- LaAgIn2 [Cmcm]: r²SCAN plasma frequency 4.27 eV, rms Fermi velocity 5.73 ×10⁵ m/s, resistivity times mean free path 16.3 ×10⁻¹⁶ Ω m², lowest plasma frequency 2.64 eV, highest plasma frequency 5.41 eV, resistivity times mean free path along best axis 10.1 ×10⁻¹⁶ Ω m²
- La3RuIn3Ge2 [P-62m, No. 189]: r²SCAN plasma frequency 2.22 eV, rms Fermi velocity 3.17 ×10⁵ m/s, resistivity times mean free path 33.5 ×10⁻¹⁶ Ω m², lowest plasma frequency 2.10 eV, highest plasma frequency 2.45 eV, resistivity times mean free path along best axis 24.7 ×10⁻¹⁶ Ω m²
- Ni3Au2Sn2 [R-3m, No. 166]: r²SCAN plasma frequency 5.53 eV, rms Fermi velocity 6.39 ×10⁵ m/s, resistivity times mean free path 10.7 ×10⁻¹⁶ Ω m², lowest plasma frequency 4.55 eV, highest plasma frequency 5.96 eV, resistivity times mean free path along best axis 9.43 ×10⁻¹⁶ Ω m²
- Y2Zn5Al3 [P-4m2, No. 115]: r²SCAN plasma frequency 5.04 eV, rms Fermi velocity 7.61 ×10⁵ m/s, resistivity times mean free path 15.2 ×10⁻¹⁶ Ω m², lowest plasma frequency 4.75 eV, highest plasma frequency 5.19 eV, resistivity times mean free path along best axis 14.6 ×10⁻¹⁶ Ω m²
- LaY2Mg3Ir2Pt [Amm2, No. 38]: r²SCAN plasma frequency 2.80 eV, rms Fermi velocity 3.58 ×10⁵ m/s, resistivity times mean free path 24.7 ×10⁻¹⁶ Ω m², lowest plasma frequency 2.30 eV, highest plasma frequency 3.54 eV, resistivity times mean free path along best axis 15.3 ×10⁻¹⁶ Ω m²
- La5Pt2N2 [Ima2, No. 46]: r²SCAN+rVV10 plasma frequency 1.93 eV, rms Fermi velocity 2.31 ×10⁵ m/s, resistivity times mean free path 33.9 ×10⁻¹⁶ Ω m², lowest plasma frequency 1.42 eV, highest plasma frequency 2.42 eV, resistivity times mean free path along best axis 23.0 ×10⁻¹⁶ Ω m²
- MnNi6Sn [P-6m2, No. 187]: r²SCAN plasma frequency 4.25 eV, rms Fermi velocity 3.10 ×10⁵ m/s, resistivity times mean free path 10.6 ×10⁻¹⁶ Ω m², lowest plasma frequency 3.89 eV, highest plasma frequency 4.89 eV, resistivity times mean free path along best axis 8.03 ×10⁻¹⁶ Ω m²
- Cu5Au2 [C2/m, No. 12]: r²SCAN plasma frequency 7.98 eV, rms Fermi velocity 10.8 ×10⁵ m/s, resistivity times mean free path 8.47 ×10⁻¹⁶ Ω m², lowest plasma frequency 7.80 eV, highest plasma frequency 8.11 eV, resistivity times mean free path along best axis 8.10 ×10⁻¹⁶ Ω m²
- Sr5In6 [P-6m2, No. 187]: r²SCAN plasma frequency 2.73 eV, rms Fermi velocity 4.83 ×10⁵ m/s, resistivity times mean free path 34.2 ×10⁻¹⁶ Ω m², lowest plasma frequency 2.63 eV, highest plasma frequency 2.77 eV, resistivity times mean free path along best axis 33.5 ×10⁻¹⁶ Ω m²
- Sc4BiSb2Se [P2/m]: r²SCAN plasma frequency 3.40 eV, rms Fermi velocity 5.99 ×10⁵ m/s, resistivity times mean free path 25.7 ×10⁻¹⁶ Ω m², lowest plasma frequency 3.34 eV, highest plasma frequency 3.44 eV, resistivity times mean free path along best axis 25.0 ×10⁻¹⁶ Ω m²
- Mg3ZnIn12 [P4/mmm, No. 123]: r²SCAN plasma frequency 7.84 eV, rms Fermi velocity 12.9 ×10⁵ m/s, resistivity times mean free path 10.8 ×10⁻¹⁶ Ω m², lowest plasma frequency 7.17 eV, highest plasma frequency 8.15 eV, resistivity times mean free path along best axis 10.1 ×10⁻¹⁶ Ω m²
- Ca3EuV4O12 [Pm]: r²SCAN+U plasma frequency 1.26 eV, rms Fermi velocity 1.51 ×10⁵ m/s, resistivity times mean free path 78.2 ×10⁻¹⁶ Ω m², lowest plasma frequency 0.05 eV, highest plasma frequency 1.68 eV, resistivity times mean free path along best axis 39.6 ×10⁻¹⁶ Ω m²